{"formula": "La2Ir4AsP3", "sg": "P-4m2", "case": "neutral Ir vacancy (site 3 of 3), 30-atom cell, from the pure elements", "xc": "r²SCAN+D3(BJ)-ATM", "E_f [eV]": 1.40}
{"formula": "RbLuO2 (rubidium lutetium oxide)", "sg": "P6_3/mmc", "case": "(11-20) surface plane, 6.8 Å film", "xc": "MACE-MPA-0 (machine-learned potential)", "surface formation energy [J/m2]": 0.81}
{"formula": "Cs5AgBr4", "sg": "I4/mmm", "case": "(110) surface, 10.8 Å film", "xc": "PBEsol+D3", "electron affinity [eV]": 1.24}
{"formula": "SnC", "sg": "R-3m", "xc": "r2SCAN", "volume [A^3/atom]": 16.7}
{"formula": "SrPdZnGe2 (strontium palladium zinc germanide)", "sg": "I-4m2", "case": "(100) surface plane, 8.5 Å film", "xc": "LDA", "remark": "doubtful", "density of states within about 0.2 eV of the Fermi energy [states/eV per atom]": 0.460}
{"formula": "α-TeO2", "sg": "P41212", "xc": "HSE06", "calculated band gap E_g [eV]": 4.03, "experiment": "optical gap = 3.5 eV"}
{"formula": "In2Au4BiSb", "sg": "Pmm2", "xc": "BEEF-vdW", "volume [A^3/atom]": 25.5}
{"formula": "In2SSeTe", "case": "neutral indium vacancy defect (Vac_In) (5-fold site) in a sheet, 35-atom cell", "xc": "HSE06", "calculated widest band gap in the vicinity of the Fermi level [eV]": 0.868, "calculated energy gap between occupied and unoccupied states [eV]": 0.000}
{"formula": "Cd2STe", "sg": "Pmc2_1", "case": "(010) surface plane, 7.5 Å film", "xc": "HISS+SOC", "electron affinity [eV]": 3.90}
{"formula": "TmHg intermetallic", "sg": "Pm-3m", "xc": "PBEsol", "ΔH_f [eV/atom]": -0.66}
{"formula": "YIr4Ge6 (yttrium iridium germanide)", "sg": "I-42m", "case": "(001) surface plane, 8.9 Å film", "xc": "r2SCAN", "work function φ [eV]": 4.89}
{"formula": "MgHN", "sg": "Ama2", "case": "(110) surface plane, 3.5 Å film", "xc": "LAK", "calculated band gap E_g [eV]": 2.28}
{"formula": "SrGeN2", "sg": "I-42d", "case": "neutral strontium vacancy defect (Vac_Sr), 32-atom cell, from the pure elements", "xc": "SevenNet-0 (machine-learned potential)", "E_f [eV]": 2.05}
{"formula": "UHg2", "sg": "P6/mmm", "case": "(10-10) surface, 13.2 Å film", "xc": "PBEsol", "density of states within about 0.2 eV of the Fermi energy [states/eV per atom]": 1.852, "spin polarisation near the Fermi level [%]": 58.05, "largest atomic spin magnetic moment [μB]": 2.704}
{"formula": "Cu2GeS3", "sg": "Imm2", "case": "substitutional arsenic on the sulfur site (As_S) (next to 3 Cu and 1 Ge), 1 in 15", "xc": "r²SCAN+D3(BJ)-ATM", "density of states within about 0.4 eV of the Fermi energy [states/eV per atom]": 0.198}
{"formula": "LiH2AsOF6", "sg": "Imma", "case": "neutral fluorine vacancy defect (Vac_F) (site 1 of 2), 44-atom cell, from the pure elements", "xc": "HSE06", "remark": "doubtful: it includes the strain energy of another functional's geometry", "E_f [eV]": 4.12}
{"formula": "InGaAlSb3 (indium gallium aluminum antimonide)", "sg": "Pm", "case": "substitutional germanium on the antimony site (Ge_Sb) (next to 2 Al, 1 Ga and 1 In), 1 in 12", "xc": "HSE06", "calculated widest band gap in the vicinity of the Fermi level [eV]": 0.806, "calculated energy gap between occupied and unoccupied states [eV]": 0.000}
{"formula": "NbV5Ni2 intermetallic", "sg": "P-4m2", "xc": "SOGGA", "density of states within about 0.4 eV of the Fermi energy [states/eV per atom]": 1.301, "V3Ni–Nb3Ni mixing energy (Pm-3n endmembers as reference) [meV per atom]": 30.99}
{"formula": "CoSn4", "sg": "Ccce", "case": "(110) surface, 5.4 Å film", "xc": "r2SCAN", "density of states within about 0.2 eV of the Fermi energy [states/eV per atom]": 0.572}
{"formula": "BaMgBiH (barium magnesium bismuth hydride)", "sg": "P3m1", "case": "(11-20) surface plane, 4.8 Å film", "xc": "r2SCAN", "calculated band gap E_g [eV]": 1.28}
{"formula": "TiNbC (titanium niobium carbide)", "sg": "R3m", "case": "(11-20) surface plane, 4.6 Å film", "xc": "PBEsol", "work function φ [eV]": 3.36}
{"formula": "Zr4CO", "sg": "Pnc2", "case": "neutral carbon vacancy defect (Vac_C), 24-atom cell, from the pure elements", "xc": "r2SCAN", "E_f [eV]": 1.90}
{"formula": "Hf5Ga2C3", "sg": "P-1", "case": "neutral Hf vacancy (site 3 of 3), 30-atom cell, from the pure elements", "xc": "r2SCAN", "remark": "doubtful: it includes the strain energy of another functional's geometry", "E_f [eV]": 5.51}
{"formula": "MgSc4RuGa2 intermetallic", "sg": "R-3m", "case": "neutral scandium vacancy defect (Vac_Sc) (14-fold site), 32-atom cell", "xc": "HISS", "density of states within about 0.4 eV of the Fermi energy [states/eV per atom]": 0.363}